DFT results

compound; symmetry; system; theory; result
orthorhombic ZnPt3O6(110); No. 65; half a plane of ZnPt termination above 2 O; r²SCAN; "outward shift δz of outer Pt atoms with respect to mid-slab -0.58 angstrom; outward shift δz of outer Zn atoms with respect to mid-slab -0.51 angstrom"
laihunite (Fe3Si2O8); -; (100) surface plane, O termination above FeSiO2; r2SCAN+U; outward shift δz of outer O atoms with respect to mid-slab -0.06 angstrom
Ca2PdPtSn4; Amm2; (100) surface, ending in half a plane of CaPd over Sn; r²SCAN; "outward shift δz of outer Ca atoms with respect to mid-slab -0.31 angstrom; outward shift δz of outer Pd atoms with respect to mid-slab -0.65 angstrom"
monoclinic LaCuTeSe(011); No. 14; Cu termination above Te; r2SCAN+rVV10; outward shift δz of outer Cu atoms with respect to mid-slab -1.37 angstrom
orthorhombic Rb2BeF4(100); No. 62; Rb termination above F; r²SCAN; outward shift δz of outer Rb atoms with respect to mid-slab -0.15 angstrom
MgIr3Ga2; P4/mmm; (100) surface, ending in half a plane of MgGa2 over 3 Ir; r²SCAN; "outward shift δz of outer Mg atoms with respect to mid-slab -0.11 angstrom; outward shift δz of outer Ga atoms with respect to mid-slab -0.29 angstrom"
GdAg2In; Fm-3m; (110) surface, ending in GdAg2In over GdAg2In; r²SCAN; "outward shift δz of outer Gd atoms with respect to mid-slab 0.01 angstrom; outward shift δz of outer Ag atoms with respect to mid-slab 0.09 angstrom; outward shift δz of outer In atoms with respect to mid-slab -0.09 angstrom"
monoclinic La2Zr2O7(010); No. 12; La termination above 2 O; r²SCAN; outward shift δz of outer La atoms with respect to mid-slab -0.17 angstrom